Computed values

DD-r2SCAN predicts that Li on Al's site next to O on N's site in wurtzite AlN in P63mc (in its lowest form at each charge) (remark: not checked against measurements) has a lowest of the three principal elastic dipole components, charge -1, Fermi level pinned to the VBM (positive = lattice dilation) of -5.5 eV, a middle eigenvalue of the elastic dipole tensor, charge state -1, E_F at the valence band maximum (positive for lattice expansion) of 5.8 eV and a most positive principal value of the elastic dipole tensor for charge state -1, Fermi level pinned at the VBM (positive for an expansive defect) of 7.2 eV.

DD-r2SCAN predicts that a nearest-neighbor F_O–C_Al pair in alpha-alumina (lowest-energy configuration for each charge state) (remark: not checked against measurements) has an algebraically smallest eigenvalue of P_ij, the elastic dipole tensor, in the 0 charge state (positive if the crystal expands) of -2.1 eV, a second-largest principal component of the elastic dipole tensor for charge state 0 (positive if the defect expands the lattice) of -1.2 eV and a P_1 in the 0 charge state (elastic dipole principal values ordered P_1 ≥ P_2 ≥ P_3, positive for dilatation of the crystal) of 6.3 eV.

r2SCAN meta-GGA gives Ti_Hf in orthorhombic hafnium oxide in Pca2_1 (lowest-energy configuration for each charge state) (remark: the supercell may bias an open shell's anisotropy; not checked against measurements) a lowest of the three principal elastic dipole components, charge -2, Fermi level pinned to the VBM (positive = lattice dilation) of 0.4 eV, a middle eigenvalue of the elastic dipole tensor, charge state -2, E_F at the valence band maximum (positive for lattice expansion) of 6.8 eV and a most positive principal value of the elastic dipole tensor for charge state -2, Fermi level pinned at the VBM (positive for an expansive defect) of 8.4 eV.

r2SCAN meta-GGA gives C on Si's site next to O on C's site in 4H-SiC in P63mc (in its lowest form at each charge) (remark: not checked against measurements) a lowest of the three principal elastic dipole components, charge +2, Fermi level pinned to the VBM (positive = lattice dilation) of -25.5 eV, a middle eigenvalue of the elastic dipole tensor, charge state +2, E_F at the valence band maximum (positive for lattice expansion) of -15.0 eV and a most positive principal value of the elastic dipole tensor for charge state +2, Fermi level pinned at the VBM (positive for an expansive defect) of 4.9 eV.

r2SCAN meta-GGA predicts that a nearest-neighbor N_Si–Ge_Si pair in c-silicon (lowest-energy configuration for each charge state) has a lowest of the three principal elastic dipole components, charge +1, Fermi level pinned to the VBM (positive = lattice dilation) of -13.9 eV, a middle eigenvalue of the elastic dipole tensor, charge state +1, E_F at the valence band maximum (positive for lattice expansion) of -13.9 eV and a most positive principal value of the elastic dipole tensor for charge state +1, Fermi level pinned at the VBM (positive for an expansive defect) of -10.9 eV.

DD-r2SCAN predicts that Al_Ga in monoclinic IGZO in P2/m (ordered cation arrangement, most stable geometry at each charge q) (remark: not checked against measurements) has an algebraically smallest eigenvalue of P_ij, the elastic dipole tensor, in the 0 charge state (positive if the crystal expands) of -4.2 eV, a second-largest principal component of the elastic dipole tensor for charge state 0 (positive if the defect expands the lattice) of -3.8 eV and a P_1 in the 0 charge state (elastic dipole principal values ordered P_1 ≥ P_2 ≥ P_3, positive for dilatation of the crystal) of -3.5 eV.

HSE06 hybrid DFT predicts that Se_O in monoclinic gallium oxide (lowest-energy configuration for each charge state) (remark: not checked against measurements) has an algebraically smallest eigenvalue of P_ij, the elastic dipole tensor, in the 0 charge state (positive if the crystal expands) of 14.2 eV, a second-largest principal component of the elastic dipole tensor for charge state 0 (positive if the defect expands the lattice) of 16.4 eV and a P_1 in the 0 charge state (elastic dipole principal values ordered P_1 ≥ P_2 ≥ P_3, positive for dilatation of the crystal) of 23.0 eV.